First-principles data

r²SCAN+rVV10 predicts that Cr(110) on LaOBr(001) (matlockite structure) (remark: this method failed a lab check: a work of adhesion's change between two substrates) has a W_sep of 0.59 J m-2, a work of adhesion Wad (at most 2γ_metal) of 0.59 J m-2 and a θc of 144 deg. r²SCAN+rVV10 gives GdTaO4(001) (P2/c) with a Sc2C(10-10) (P-3m1) overlayer (remark: this method failed a lab check: work of separation) a W_sep of 1.53 J m-2. HSE06 with spin–orbit coupling gives the junction between HgZnTe (25% Hg) and CdSeTe (56.25% Te), pseudomorphic on Hg0.25Zn0.75Te(001) a ΔEc (second layer relative to the first layer) of -0.486 eV, a ΔEv (first layer relative to the second layer) of 0.324 eV, a calculated band gap of the first layer of 1.277 eV and a calculated band gap of the second layer of 1.115 eV. r²SCAN+rVV10 gives CaZnF4(101) (I41/a) with a Bi(01-12) (R-3m) overlayer (remark: this method failed a lab check: work of separation) a W_sep of 0.38 J m-2. r²SCAN+rVV10 predicts that CaCd2Sb2(0001) (P-3m1) with a ZrO2(111) (Fm-3m) overlayer has a W_sep of 0.42 J m-2, a shortest interatomic distance across the interface of 2.52 Å and an interfacial dipole energy of -0.51 eV. DFT-r2SCAN predicts that the InAlAs2(110)–ReB2 interface has an interface energy per unit area of 2.73 J m-2. r²SCAN+rVV10 predicts that LaTaO4(001) (P21/c) with a Zn(0001) (P63/mmc) overlayer (remark: this method failed a lab check: work of separation) has a W_sep of 0.66 J m-2. r²SCAN+rVV10 gives a Co(0001)/B-terminated TiB2(0001) (aluminium diboride structure) stack (remark: this method failed its lab check) a W_sep of 4.96 J m-2, a work of adhesion Wad (at most 2γ_metal) of 4.96 J m-2 and a θc of 19 deg.